r2SCAN+rVV10 gives a shorted capacitor of polar (Pca21) Hf0.5Zr0.5O2 (001) between Si-ended CoSi2(001) electrodes (8 cation planes thick, ordered alloy, fluorite-type CoSi2 strained to fit the film, abrupt single-domain model, polarization counted from cubic fluorite, with 1/2 O added and 1/2 H added for each outermost cation at its top interface) (remark: not checked against measurements; the electrode is strained by up to 5.1%; an electrode reconstructed) an energy difference between the polarities (polarized up minus down) of 0.39 J/m² and a voltage on the top electrode that makes both polarities equally stable (to first order) of -0.45 V.